{"compound": "elemental silicon-I", "system": "Sn–C defect pair (Sn_{Si}–Cᵢ), charge +1, spin 1/2, about Cs symmetry, nucleus: Si with 4 Si at 2.33 to 2.36 Å, 3.2 Å from the atom with the most spin, mean of 2 alike", "method": "r2SCAN on HSE06 geometries", "remark": "sensitive to the k-mesh", "net spin on the atom (in its Voronoi cell) [electrons]": 0.037}
{"compound": "adsorbed NO on the (10-11) surface of ruthenium", "system": "0.93 nm² cell", "method": "RPBE//rev-vdW-DF2", "mean adsorption energy per adsorbate (negative if bound) (1.1 per nm²) [eV]": -2.15, "mean adsorption energy per adsorbate (negative if bound) (3.2 per nm²) [eV]": -2.17, "mean adsorption energy per adsorbate (negative if bound) (4.3 per nm²) [eV]": -2.24, "mean adsorption energy per adsorbate (negative if bound) (7.6 per nm²) [eV]": -2.21, "mean adsorption energy per adsorbate (negative if bound) (8.6 per nm²) [eV]": -2.17, "mean adsorption energy per adsorbate (negative if bound) (9.7 per nm²) [eV]": -2.18}
{"compound": "Ir(acac)(CO)₂/Ir(111)", "system": "acac: acetylacetonate", "method": "rev-vdW-DF2", "zero-point energy change on adsorption [eV]": -0.03, "net Bader charge on the adsorbate [e]": -0.12, "work function change on adsorption (one adsorbate per 1.61 nm²) [eV]": -0.63, "highest harmonic wavenumber of the adsorbate [cm-1]": 3118}
{"compound": "Al(CH₃)Br₂* → AlBr₂* + CH₃* on Mo(321)", "method": "RPBE//rev-vdW-DF2", "remark": "only an estimate, as no saddle converged; a reactant or product has no intact minimum", "energy of the transition state relative to the gas-phase reactant [eV]": -0.35}